Calculated properties

r2SCAN predicts that NiPd2Te2 [Ibam] has an average volume per atom of 18.7 Å3/atom.
EAM (force field) gives Au4Ni [I4/m] an average volume per atom of 15.9 Å3/atom.
r2SCAN predicts that Ca2MgAsBi [Cmc21] has an average volume per atom of 28.8 Å3/atom.
r2SCAN gives Au2CuSn4 [P-1] an average volume per atom of 22.5 Å3/atom.
PET-OMat-S (machine-learned potential) predicts that HfCu4Zn4 [I4/mmm] (remark: doubtful: it relaxed to a cell whose proportions differ from the given one's by over 8%) has an average volume per atom of 14.2 Å3/atom.
PBEsol gives SrCuInS3 [Cmcm] an average volume per atom of 20.2 Å3/atom.
PBEsol gives Mn3Al3SiGe2 [Fmm2] an average volume per atom of 12.5 Å3/atom.
SOGGA11 predicts that AsO6PSc2 [R3m] has an average volume per atom of 15.7 Å3/atom.
EAM (force field) gives AlPt2 [Pnma] (remark: doubtful: it relaxed to a cell whose proportions differ from the given one's by over 8%) an average volume per atom of 15.0 Å3/atom.
MS0 gives BaSrLaTaO6 [Cm] an average volume per atom of 15.7 Å3/atom.
MACE-MPA-0 (machine-learned potential) predicts that Cd3Zn2HgO6 [C2/m] has an average volume per atom of 12.7 Å3/atom.
r²SCAN+rVV10 gives ordered Hf0.5Ti0.5NbCoSi2 [Cm] an average volume per atom of 14.2 Å3/atom.
PET-MAD-S 1.6 (machine-learned potential) gives TiIr2Ga [I4/mmm] an average volume per atom of 14.4 Å3/atom.
PBEsol predicts that CoNi5Si6Zr [Cmm2] has an average volume per atom of 12.0 Å3/atom.
r2SCAN predicts that Ti5ZnSb2 [I4/mcm] has an average volume per atom of 17.6 Å3/atom.
HSE06 predicts that Al2SSi [I-42d] has an average volume per atom of 21.6 Å3/atom.
PET-OMat-S (machine-learned potential) gives AgCa2PdZn [C2/c] an average volume per atom of 23.0 Å3/atom.
rVV10 gives SnGeSe2 [P21/m] an average volume per atom of 27.0 Å3/atom.
HSE06 predicts that ordered Mg0.4Cd0.2Hg0.4Te [C222] has an average volume per atom of 34.7 Å3/atom.
PBEsol predicts that Fe5GaIr2Ni4 [P1] has an average volume per atom of 11.6 Å3/atom.
r2SCAN gives BeCdP4Sn2 [I-4] an average volume per atom of 22.5 Å3/atom.
PBEsol gives MgCd2Te3 [Cmc21] an average volume per atom of 33.9 Å3/atom.
r2SCAN gives ordered In0.25Ga0.25Al0.5P0.5Sb0.5 [Cm] an average volume per atom of 25.8 Å3/atom.
r2SCAN gives Dy2O2S [P-3m1] an average volume per atom of 16.5 Å3/atom.